Computed values

FeAlSi [Cmce] by r2SCAN -> maximum local magnetic moment 1.56 μB, μ_0M 0.00 T, unsigned degree of spin polarisation at E_F 0.00 %, energy advantage of parallel spin alignment over the best alternative arrangement -37 meV per magnetic atom